DFT results

| Crystal | Symmetry | Method | Result |
|---|---|---|---|
| Fe₄Pt₄Ni | I4/mmm | SevenNet-0 (machine-learned potential) | volume 13.0 Å³/atom |
| Fe₄Co₃MnB₄ | Amm2 | DFT-r2SCAN | density 7.609 g/cm³; mean distance to the nearest neighbour 2.110 Å; lattice constant a 7.175 Å; lattice constant b 4.216 Å; lattice constant c 7.190 Å; mean distance from the Mn site to its 15 nearest neighbours 2.501 Å |
| HfPtGe | Pnma | PET-MAD-S 1.6 (machine-learned potential) | shear modulus (Hill average) 62.94 GPa; Young's modulus (Hill average) 167.7 GPa; Poisson's ratio (Hill average) 0.332; longitudinal speed of sound in a polycrystal 4.125 km/s; transverse speed of sound in a polycrystal 2.068 km/s; elastic Debye temperature 269.8 K |
| Sc2LiAgTe4 | Ima2 | DFT-HSE06 | electron effective mass 0.57 m_e |